First-principles data

hexagonal LiZnSb (P63mc), 3 GPa / PBE / atomic volume: 19.6 Å³ per atom